DFT results

NiAs-type CuSn was studied in r2SCAN, where its solar absorptivity of a planar surface equals 20 %, its Q_LSP (−ε′/ε″) at 633 nm equals 1.13, its reflectivity at 633 nm equals 81 % and its visible light transmittance of a 10 nm thick film equals 16 %.
Ca2Hg [Pnma] was studied in r2SCAN, where its solar absorptivity of a planar surface equals 34 %, its Q_LSP (−ε′/ε″) at 350 nm equals 0.17, its reflectivity at 350 nm equals 31 %, its daylight transmittance at a film thickness of 10 nm equals 41 % and its reflectance contrast between polarisations at 350 nm equals 19 points.